First-principles data

Cr3MnNa3Se8 in R-3m, #166; r2SCAN shifted to the HSE06 gap; computed absorption onset relative to the band gap 0.73 eV; absorption threshold for vertical transitions at α = 10 μm⁻¹ 1.42 eV; α at 589 nm (direct transitions only) 19 per μm; photovoltaic efficiency limit of a 0.5 μm film from direct optical transitions 0.1 %
Ca2AuGa3 in Cm; r2SCAN; computed E_g^SOC 0.00 eV